First-principles data

Compound, Symmetry, System, Method, Remark, Result
SiTaTi, P4/nmm, -, DFT-HSE06, doubtful: it includes the strain energy of another functional's geometry, formation energy -0.6 eV/atom
FePt4Pd4, I4/mmm, "neutral C interstitial, 27-atom cell", DFT-r2SCAN, -, average DOS within approximately ±0.4 eV of the Fermi level 0.792 states/eV per atom; spin polarization around the Fermi energy -25.11 %; maximum local spin moment 3.489 μ_B
BaGa4O7, Pmn21, "Pb substituting for Ga (site 2 of 2), 1 in 16", DFT-PBEsol, -, theoretical largest gap near E_F 1.182 eV; theoretical electronic gap between occupied and empty levels 0.273 eV
Au2Se4SiZn, Pmn21, -, DFT-r2SCAN, -, formation energy -0.3 eV/atom